Computed values

PBEsol predicts that AgCu2Al3 in P-3m1 has a density of states N(E) averaged over approximately EF ± 0.2 eV of 0.334 states/eV per atom.

r2SCAN gives hexagonal Ta2N in P-31m a density of states N(E) averaged over approximately EF ± 0.2 eV of 0.325 states/eV per atom.